trigonal GaGeO3 [P-31m] was studied in hybrid DFT (HSE06) (remark: or more), where its minimum same-k energy spacing from the lowest conduction band to the next near the conduction band minimum in HSE06 equals 3 eV.
Within r2SCAN+rVV10, a film of Fm-3m BaF2(110) on F-43m CdS(110) is found to have an ideal work of separation (W_sep) of 0.663 J/m², a minimum interfacial distance of 2.30 Å and an interface dipole Δ of -2.03 eV.
a film of Immm Ti3B4(001) on Fm-3m Na2Te(110), lattice match 2 was studied in r2SCAN+rVV10, where its minimum interfacial distance equals 2.96 Å and its interface dipole Δ equals 1.62 eV.
Within r2SCAN+rVV10, monolayer GeSe on Cu(100) (remark: the sheet didn't stay whole) is found to have an unrelaxed W_sep of 1.33 J/m², an interlayer distance of 2.33 Å, a work function Φ of the contact of 4.63 eV and a change in E_vac after adding the 2D layer of -0.258 eV.
F-43m AlP(111)A on P21 Te2O5(100), fit 2 was studied in r2SCAN+rVV10, where its ideal work of separation (W_sep) equals 3.16 J/m², its minimum interfacial distance equals 1.52 Å and its interface dipole Δ equals -1.67 eV.
Within r2SCAN+rVV10, Fm-3m Co2FeGa(111) on Fm-3m Cu(111), fit 2 is found to have an ideal work of separation (W_sep) of 3.46 J/m², a minimum interfacial distance of 2.28 Å and a contact potential difference of -0.890 eV.
Within r2SCAN with HSE06 band edges, the GaP(110)/NbB2 interface (remark: this method failed a lab check: a barrier's change between two contacts on one III–V crystal; this method failed a lab check: a barrier's change between two nitrides or other such compounds on Si or Ge) is found to have an electron Schottky barrier of 1.16 eV and a hole Schottky barrier of 1.07 eV.
BiOCl on GeSe was studied in HSE06 with r2SCAN's spin-orbit shift, where its theoretical band gap of the bottom layer equals 1.82 eV and its theoretical band gap of the top layer equals 3.51 eV.
Ag(111) on an olivine-type Mg2SiO4(100) substrate was studied in r2SCAN+rVV10, where its interfacial distance equals 2.31 Å.
Within DFT (r2SCAN), the InGaAs2(001)/PdIn interface is found to have a specific interfacial energy of 0.994 J/m².
I41/amd HfSiO4(100) on P4/nmm Bi2OS2(001) was studied in r2SCAN+rVV10 with HSE06 band edges, where its ΔEv (film relative to the substrate) equals -3.26 eV and its ΔEc (film relative to the substrate) equals 3.09 eV.
a film of Fm-3m Al(111) on R-3m RbLaS2(0001) was studied in r2SCAN+rVV10, where its minimum interfacial distance equals 3.67 Å and its interface dipole Δ equals 1.69 eV.
a film of P6_3/mmc Zr(10-10) on I4/mmm CaO2(001) was studied in r2SCAN+rVV10 (remark: this method failed a lab check: work of separation), where its ideal work of separation (W_sep) equals 11.8 J/m².
a Fm-3m Au(111)/I4/mmm Sr4As2O(101) Schottky contact, lattice match 2 was studied in r2SCAN+rVV10 with HSE06 band edges (remark: this method failed a lab check: a barrier's change between two metals on one substrate), where its electron Schottky barrier equals 1.13 eV and its hole Schottky barrier equals 0.614 eV.
Within r2SCAN+rVV10, a film of Fm-3m ErSb(100) on I-42m Ag2BaGeS4(001) is found to have a minimum interfacial distance of 2.75 Å and an interface dipole Δ of -0.151 eV.
1L-CdCl2/1L-SnSe2 was studied in r2SCAN+rVV10 with HSE06 band edges (remark: this method failed a lab check: barrier for holes), where its ΔEv (bottom layer relative to the top layer) equals 2.44 eV.
a film of Im-3m Na(110) on Fm-3m Co2MnGa(110) was studied in r2SCAN+rVV10, where its ideal work of separation (W_sep) equals 1.41 J/m², its minimum interfacial distance equals 2.76 Å and its contact potential difference equals -1.77 eV.
Within r2SCAN+rVV10, P21/m HfS3(001) on I4/mmm Ca4Sb2O(001) is found to have an ideal work of separation (W_sep) of 0.469 J/m², a minimum interfacial distance of 2.80 Å and an interface dipole Δ of 0.935 eV.
Pm-3m NiAl(110) on P-3m1 PtSe2(0001) was studied in r2SCAN+rVV10, where its ideal work of separation (W_sep) equals 1.05 J/m², its minimum interfacial distance equals 2.32 Å and its contact potential difference equals -0.0279 eV.
a-HfSiO4 covered by Cr was studied in DFT (r2SCAN) (remark: a learned potential made the glass), where its vacuum work function of the separated metal slab equals 3.98 eV and its rigid work of separation equals 1.83 J/m².
Within r2SCAN with HSE06 band edges, the BAs(001)/Hf interface (remark: this method failed a lab check: a barrier's change between two contacts on one III–V crystal; this method failed a lab check: a barrier's change between two nitrides or other such compounds on Si or Ge) is found to have an electron Schottky barrier of 1.28 eV and a hole Schottky barrier of 0.481 eV.
Within r2SCAN+rVV10, Fm-3m Cu(100) on I-42m Ag2ZnSnS4(001) (remark: this method failed a lab check: work of separation) is found to have an ideal work of separation (W_sep) of 1.47 J/m².
trigonal Be2CaAs2 [P-3m1] (start: r²SCAN) was studied in GW (G0W0@r2SCAN), where its theoretical band gap equals 1.72 eV.
Im-3m Na(111) on R-3m RbTmO2(0001) was studied in r2SCAN+rVV10 (remark: this method failed a lab check: work of separation), where its ideal work of separation (W_sep) equals 0.111 J/m².
Within r2SCAN+rVV10, a film of Fm-3m SrS(100) on C2/m Ga2O3(100) is found to have an ideal work of separation (W_sep) of 0.514 J/m², a minimum interfacial distance of 2.58 Å and an interface dipole Δ of -0.833 eV.
a film of Pm-3m ScF3(110) on Fd-3m Ge(110) was studied in r2SCAN+rVV10, where its ideal work of separation (W_sep) equals 0.813 J/m², its minimum interfacial distance equals 1.99 Å and its interface dipole Δ equals 1.26 eV.
P4/mmm BaNb7O9(001) on P63mc BeO(10-10) was studied in r2SCAN+rVV10, where its minimum interfacial distance equals 1.72 Å and its interface dipole Δ equals -3.26 eV.
F-43m ZnSe(110) on I4/mmm Ba4Sb2O(001) was studied in r2SCAN+rVV10, where its ideal work of separation (W_sep) equals 0.498 J/m², its minimum interfacial distance equals 2.52 Å and its interface dipole Δ equals 1.48 eV.
a film of Fm-3m CdO(100) on Pm-3m SrTiO3(100) was studied in r2SCAN+rVV10, where its ideal work of separation (W_sep) equals 1.58 J/m², its minimum interfacial distance equals 2.12 Å and its interface dipole Δ equals -1.38 eV.
tetragonal MoGe2 was studied in DFT (r2SCAN), where its formation energy per atom equals -0.10 eV per atom.
Fd-3m LuIr2(111) on Fm-3m Na2S(111) was studied in r2SCAN+rVV10 with HSE06 band edges (remark: this method failed a lab check: a barrier's change between two metals on one substrate), where its electron Schottky barrier equals 0.441 eV and its hole Schottky barrier equals 3.14 eV.
Within a dielectric-dependent hybrid+SOC, β-Al0.25Ga1.75O3/β-Al0.75Ga1.25O3 on β-Ga2O3(010) is found to have a ΔEc (second layer relative to the first layer) of 0.523 eV, a theoretical band gap of the first layer of 5.24 eV and a theoretical band gap of the second layer of 5.78 eV.